[PET-OMat-S (machine-learned potential)] Fe3B4 (Immm, #71): lowest Γ-point phonon frequency excluding acoustic modes (imaginary reported as negative) = 134.9 cm-1
[DFT-HSE06] Ga2Se2Te (I4_1md, #109), Au replacing Ga (Au_Ga), 1/16 substitution: computed width of the largest electronic gap close to EF = 1.891 eV, computed E_LUMO − E_HOMO = 0.512 eV